Computed values

When the gas-phase reaction BCl2(OSiMe3) → BCl2 + OSiMe3 is calculated with PBE0-D3(BJ), the reactant B-O distance to the leaving group is 1.321 Å, the total Wiberg-Mayer bond index to the leaving ligand is 1.23, the relaxed stretching force constant of the bond being broken is 721 N/m, the net Bader charge on the leaving group in the reactant is -0.77 e and the electronic dissociation energy to unrelaxed fragments is 633 kJ/mol.

We ran PBE0-D3(BJ) on the gas-phase reaction BMe2(OH) → BMe2 + OH and found that its reactant B-O distance to the leaving group is 1.365 Å, its total Wiberg-Mayer bond index to the leaving ligand is 1.22, its relaxed stretching force constant of the bond being broken is 620 N/m, its net Bader charge on the leaving group in the reactant is -0.79 e and its electronic dissociation energy to unrelaxed fragments is 630 kJ/mol.

We ran PBE0-D3(BJ) on the gas-phase reaction BMe2(OSiH3) → BMe2 + OSiH3 and found that its reactant B-O distance to the leaving group is 1.368 Å, its total Wiberg-Mayer bond index to the leaving ligand is 1.16, its relaxed stretching force constant of the bond being broken is 584 N/m, its net Bader charge on the leaving group in the reactant is -0.80 e and its electronic dissociation energy to unrelaxed fragments is 626 kJ/mol.